First-principles data

crystal	system	functional	remark	E_vac at the face with positive polarisation charge referenced to E_vac at the face with negative polarisation charge [eV]
free-standing wurtzite (P6_3mc) ZnO(0001) slab with 6 cation layers	2×2 in-plane supercell, A = 36 Å², 1 NH2⁻ added to the positive termination and an equal number of H⁺ to the negative one	r2SCAN on r2SCAN+rVV10 geometries	not checked against measurements; unsure, as the film's gap is nearly or fully closed in r2SCAN+rVV10; sensitive to the arrangement of H	-3.62